Q: What does DFT (r2SCAN) give for H_i defect in amorphous In-Ga-Zn oxide, cation ratio In:Ga:Zn = 2:1:2 (charge +1, as a hydroxyl whose O is bonded to Zn at 1.99 Å, In at 2.07 Å, with the next O 1.81 Å from H) (remark: a learned potential made the glass; this method's wavenumbers just missed their lab check)?
A: The harmonic ν(O-H) is 3375 cm⁻¹, the O-H bond length is 0.981 angstrom and the net atomic charge of H from Bader analysis is 0.61 e.

Task: estimate the DFT (r2SCAN) result for H_i defect in amorphous In-Ga-Sn oxide, cation ratio In:Ga:Sn = 4:1:1 (charge -1, as a hydroxyl whose O is bonded to Sn at 2.15 Å, In at 2.24 Å, In at 2.26 Å, with the next O 2.74 Å from H) (remark: a learned potential made the glass; this method's wavenumbers just missed their lab check).
Answer: harmonic ν(O-H) 3114 cm⁻¹, O-H bond length 0.991 angstrom and net atomic charge of H from Bader analysis 0.48 e

Task: estimate the DFT (r2SCAN) result for H_i defect in amorphous Ga-Zn oxide, cation ratio Ga:Zn = 2:1 (charge -1, as a hydroxyl whose O is bonded to Ga at 1.93 Å, Ga at 2.15 Å, with the next O 2.51 Å from H) (remark: a learned potential made the glass; this method's wavenumbers just missed their lab check).
Answer: harmonic ν(O-H) 3748 cm⁻¹, O-H bond length 0.966 angstrom and net atomic charge of H from Bader analysis 0.59 e

Q: What does DFT (r2SCAN) give for a-InGaZnO4:H_i (charge +1, as a hydroxyl whose O is bonded to Ga at 1.89 Å, In at 2.08 Å, with the next O 1.51 Å from H) (remark: a learned potential made the glass; this method's wavenumbers just missed their lab check)?
A: The harmonic ν(O-H) is 2746 cm⁻¹, the O-H bond length is 1.013 angstrom and the net atomic charge of H from Bader analysis is 0.64 e.